Calculated properties

When Ti₄Mo₃ [R3̄m, rhombohedral] is calculated with r2SCAN, the theoretical density is 7.078 g cm⁻³, the ⟨d_NN⟩ is 2.712 Å, the lattice parameter a is 4.445 Å, the lattice parameter c is 19.72 Å and the Ti-site bond length averaged over the 8 nearest neighbours is 2.758 Å.

When WRhCoCu [F4̄3m, cubic] is calculated with r2SCAN, the theoretical density is 13.00 g cm⁻³, the ⟨d_NN⟩ is 2.570 Å, the lattice parameter a is 5.935 Å and the W-site bond length averaged over the 8 nearest neighbours is 2.570 Å.

We ran PBEsol on BaRuN₃ [Cmcm, orthorhombic] and found that its mean density of states in a window of roughly ±0.2 eV centred on E_F is 0.325 states/eV per atom and its total-energy difference E − E_Pmc21 is -55.90 meV atom⁻¹.

When IrTaO₄ [P2/c, monoclinic] is calculated with SevenNet-l3i5 (machine-learned potential), the lowest ω_opt(Γ) (< 0 if imaginary) is 95.01 cm⁻¹.

We ran r2SCAN on gallium oxide [Cmcm, orthorhombic] (at the lattice parameters of Al₂O₃) and found that its directional harmonic mean hole mass ⟨1/m_h*⟩⁻¹ is 1.443 m₀.

We ran HSE06 on W₂Si [P3̄1m, trigonal] and found that its calculated band gap is 0.00 eV.

When Fe₅CoNi₄ [Cmmm, orthorhombic] is calculated with PBEsol (remark: doubtful), the spin polarization ratio near the Fermi energy is -49.77 %.

When Ta₄Rh [I4/m, tetragonal] (biaxial ε_∥ = +3%, (001) plane) is calculated with PBEsol, the mean density of states in a window of roughly ±0.2 eV centred on E_F is 0.849 states/eV per atom, the E_strained − E_unstrained is 25.97 meV atom⁻¹ and the mean in-plane stress (negative in compression) is 7.426 GPa.

When BaCo₂Si [Pmmn, orthorhombic] is calculated with MACE-MPA-0 (machine-learned potential), the G_VRH is 26.33 GPa, the E_Hill is 69.75 GPa, the ν_VRH is 0.325, the polycrystalline longitudinal sound velocity is 4.204 km s⁻¹, the polycrystalline transverse sound velocity is 2.142 km s⁻¹ and the θ_D from elastic constants is 261.1 K.

We ran r2SCAN on Sr₂Co₂In [Immm, orthorhombic] (NSP calculation) and found that its mean density of states in a window of roughly ±0.4 eV centred on E_F is 1.118 states/eV per atom and its total energy with respect to the ferromagnetically initialised solution is 408.6 meV per Co atom.

We ran mBJ on Cs₂SrClI₃ [Immm, orthorhombic] (remark: doubtful) and found that its directional harmonic mean hole mass ⟨1/m_h*⟩⁻¹ is 2.886 m₀.

We ran CHGNet 0.3.0 (machine-learned potential) on neptunium [P4/nmm, tetragonal] (biaxial ε_∥ = +1%, (001) plane) (remark: doubtful: it relaxed to a cell whose proportions differ from the given one's by over 8%) and found that its E_strained − E_unstrained is 2.090 meV atom⁻¹ and its mean in-plane stress (negative in compression) is 1.708 GPa.

When MnNi₃Pt [I4mm, tetragonal] (at the lattice parameters of MnNi₃Co) is calculated with r2SCAN, the mean density of states in a window of roughly ±0.2 eV centred on E_F is 0.729 states/eV per atom, the spin polarization ratio near the Fermi energy is -61.67 % and the largest local magnetic moment (spin contribution) is 3.632 Bohr magnetons.

We ran SevenNet-l3i5 (machine-learned potential) on Ce₂O₂S [P3̄m1, trigonal] (biaxial ε_∥ = +2%, (0001) plane) and found that its E_strained − E_unstrained is 6.991 meV atom⁻¹ and its mean in-plane stress (negative in compression) is 2.930 GPa.

We ran LDA on C₄H₁₂F₄O₂Se₂Sn₂ [P1̄, triclinic] (P = 2 GPa) and found that its calculated band gap is 3.60 eV.

When ordered Zr₂.₅Ti₁.₅CoAg₃ [I4mm, tetragonal] is calculated with r2SCAN, the calculated band gap is 0.00 eV.

We ran PBEsol+D3(BJ) on C₅H₄N₂Se₂ [P2₁/m, monoclinic] (remark: doubtful: it includes the strain energy of another functional's geometry) and found that its E_f is 0.13 eV atom⁻¹.

When Cu₂CoSn [F4̄3m, cubic] is calculated with PBEsol, the mean density of states in a window of roughly ±0.2 eV centred on E_F is 0.683 states/eV per atom and the ⟨v_F⟩ is 4.719 10⁵ m/s.

When Mn2CoZnC [P4/mmm] is calculated with LDA (remark: doubtful), the E_f is -0.01 eV atom⁻¹.

When PtCo₂Ni₉ [P4/mmm, tetragonal] (P = 4 GPa) is calculated with r2SCAN, the mean density of states in a window of roughly ±0.4 eV centred on E_F is 1.071 states/eV per atom, the spin polarization ratio near the Fermi energy is -71.53 %, the G_VRH is 104.1 GPa, the E_Hill is 272.3 GPa, the elastic tensor component C11 is 324.9 GPa and the elastic tensor component C12 is 177.4 GPa.

When Lu₄CTe₃ [Cmmm, orthorhombic] is calculated with BLYP, the mean density of states in a window of roughly ±0.2 eV centred on E_F is 0.340 states/eV per atom.

When Zr₄Co₅Ag₃Sn₄ [P4̄3m, cubic] is calculated with PET-OMat-S (machine-learned potential), the E_f is -0.19 eV atom⁻¹.

When MnFe₂Al₃ [Cmmm, orthorhombic] is calculated with PBEsol, the net magnetic moment μ is 0.53 μ_B/atom.

When Cr₆IrRh [Pm3̄, cubic] (biaxial ε_∥ = +2%, (001) plane) is calculated with PBEsol, the volume per atom is 12.3 A^3/atom.